Calculated properties

Q: What does r²SCAN give for Ni₃As₂ (trinickel diarsenide) (space group Ibam)?
A: The interband ε2 (3 eV) is 13 and the interband ε2 (5 eV) is 8.8.

Q: What does r²SCAN give for Y2NiAs2 (space group P63/mmc)?
A: The interband ε2 (0.5 eV) is 1.8, the interband ε2 (0.75 eV) is 6.7, the interband ε2 (1 eV) is 14, the interband ε2 (1.25 eV) is 23, the interband ε2 (1.5 eV) is 16 and the interband ε2 (2 eV) is 10.

Task: estimate the r²SCAN result for MgFe₄Rh₅ (space group P4/mmm).
Answer: interband ε2 (3 eV) 21 and interband ε2 (5 eV) 6.2

Q: What does r2SCAN+rVV10 give for Au₃In₂Bi₂ (space group C2/m)?
A: The interband ε2 (3 eV) is 11 and the interband ε2 (5 eV) is 3.8.

Q: What does r²SCAN give for WCr₂Al (space group Fm3̄m)?
A: The interband ε2 (3 eV) is 39 and the interband ε2 (5 eV) is 12.

Task: estimate the r²SCAN result for Sc₄PdCu₃ (space group P4/mmm).
Answer: interband ε2 (3 eV) 6.9 and interband ε2 (5 eV) 9.7

Q: What does r²SCAN give for AgPdS₄ (space group P2/c)?
A: The interband ε2 (3 eV) is 6.0 and the interband ε2 (5 eV) is 5.4.

Task: estimate the r²SCAN result for FeNiIr2 (space group I-4m2).
Answer: interband ε2 (3 eV) 22 and interband ε2 (5 eV) 6.6